DFT results

crystal	case	method	remark	vertical trap level above E_V of Si0.5Ge0.5, charge state +1 → 0 [eV]	lattice relaxation energy following the vertical +1 → 0 transition [eV]	vertical trap level above E_V of Si0.5Ge0.5, charge state 0 → +1 [eV]	lattice relaxation energy following the vertical 0 → +1 transition [eV]	mass-weighted structural difference between the equilibrium geometries in charge states +1 and 0 [amu^½ Å]
interstitial H near the interface of SiO2 on Si0.5Ge0.5(001) strained to Si	8.6 Å into the Si0.5Ge0.5 from interface 1, bonded to 1 Ge + 1 Si at charge +1, bonded to 1 Si at charge -1	HSE	one site in one model; a metastable level; includes a wider rearrangement of the stack; this method missed its lab check	0.66	0.10	0.47	0.09	1.8